Calculated properties

Calculations on breakdown of CH2C(O)CHCO already adsorbed on platinum (111) into CH2C(CH)O* and CO* with optB88-vdW//rev-vdW-DF2 (remark: not checked against measurements) yield a surface reaction energy ΔE, each adsorbate in its own cell of -0.45 eV.

With RPBE//rev-vdW-DF2, we obtain for the reaction RuH2(PF3)2* → RuH(PF3)2* + H* on Al/Ru-terminated RuAl(110) (remark: this method puts whole depositions too far uphill; a bond is so stretched that an adsorbate may be little more than its pieces; a ligand is bound by another atom than usual) a surface reaction energy ΔE, each adsorbate in its own cell of -0.05 eV.

Calculations on H loss from Si2H6* to give SiH3SiH2* and H* on the Si-terminated (112) facet of tetragonal-phase MoSi2 already carrying 4.8 Cl adatoms per nm² (1.24 nm² cell) with optB88-vdW//rev-vdW-DF2 (remark: not checked against measurements; the surface itself rearranges; the layer rearranges into a higher form than its reference, and a lower one may exist) yield a surface reaction energy ΔE, each adsorbate in its own cell of -0.32 eV.

With RPBE//rev-vdW-DF2, we obtain for the CH3OH* → CH3* + OH* step on acac-precovered Ir(211) (1.6 acac nm⁻²) (1.82 nm² cell, acac: acetylacetonate) (remark: not checked against measurements; the layer has a lower arrangement that the search missed; the search may have missed a lower arrangement of the layer) a surface reaction energy ΔE, each adsorbate in its own cell of -0.89 eV.